[r²SCAN+U] Mn₃Cr₄CmO₁₂ (Im3̄, no. 204): average on-site IFC (Mn) = 298 N/m, average on-site IFC (Cr) = 375 N/m, average on-site force constant of Cm = 137 N/m, average on-site IFC (O) = 225 N/m
[r²SCAN+U] Ba₃Hf₂VO₉ (C2/m, no. 12): average on-site IFC (Ba) = 115 N/m, average on-site IFC (Hf) = 358 N/m, average on-site IFC (V) = 303 N/m, average on-site IFC (O) = 166 N/m
[r²SCAN+rVV10] C₁₃H₁₄Cl₂CoN₂ (Imm2, no. 44): average on-site IFC (N) = 783 N/m, average on-site IFC (H) = 238 N/m, average on-site IFC (Co) = 180 N/m, average on-site IFC (C) = 784 N/m, average on-site IFC (Cl) = 64 N/m
[DFT-r2SCAN] ErBi₂O₄Br (P4/mmm, no. 123): average on-site IFC (Er) = 184 N/m, average on-site IFC (Bi) = 221 N/m, average on-site IFC (O) = 160 N/m, average on-site IFC (Br) = 37 N/m